Q: What does HSE06 give for yttrium on the lanthanum site (7-fold site) in La3AuS6 in #2 (1 in every 9 substituted)?
A: The calculated widest gap near the Fermi level is 1.653 eV and the calculated gap between filled and empty levels is 1.653 eV.